Simulation summary

[r2SCAN+rVV10//rev-vdW-DF2] reaction Ru(acac)3(g) + 9/2 N2H4(g) → Ru(s) + 9 HCN(g) + 6 CO(g) + 15 H2(g), acac: acetylacetonate (remark: this method missed its lab check, putting depositions too far uphill): electronic reaction energy = 22.55 eV, reaction free energy with each gas at 1 bar (200 °C) = 1.73 eV, reaction free energy with each gas at 1 bar (300 °C) = -1.72 eV, reaction free energy with each gas at 1 bar (400 °C) = -5.20 eV
[HSE06-D3//r2SCAN+rVV10] H₂O₂ adsorbed on the fluorinated m-ZrO₂(1̄11) surface with a surface F density of 18.0 nm⁻², adsorbed as the whole molecule, 0.75 per square nanometre (remark: not checked against measurements; the surface is metastable, as it has a lower form; a bond of the surface opens): adsorption energy (negative if bound) = -0.98 eV
[r2SCAN ΔSCF on r2SCAN+rVV10 geometries] fluorinated α-Al2O3(0001), with 5.1 terminal F and 5.1 bridging F per nm², surface O atom (bonded to 3 Al; 2.4 Å below the surface's top heavy atom; one of 14 alike) (remark: its lab check passed, but had no case like this): core-level O 1s binding energy (from the vacuum level, calibrated to one measured line) = 539.22 eV, core-level O 1s binding-energy shift (relative to the substrate's own line) = -0.30 eV, initial-state part of the O 1s shift (relative to the substrate's own line) = -0.58 eV, final-state (screening) part of the O 1s shift (relative to the substrate's own line) = 0.28 eV
[ωB97M-V//ωB97X-D3(BJ)] the gas-phase dissociation AuCl(PMe3) → Au(PMe3) + Cl (remark: not checked against measurements): bond dissociation energy at 0 K = 4.72 eV